{"compound": "LiIr₂Ga₄", "space_group": "P4/mmm", "method": "r²SCAN", "shear modulus [GPa]": 38.1, "Young's modulus [GPa]": 105}
{"compound": "CsVMoBr₆", "space_group": "P3m1", "method": "r2SCAN+U", "largest atomic moment [μB]": 2.54, "magnetisation [T]": 0.00}